Q: What does DFT-r2SCAN give for the fcc Cu Σ17[1-10](223) symmetric tilt GB?
A: The shortest Cu-Cu distance is 2.36 Å.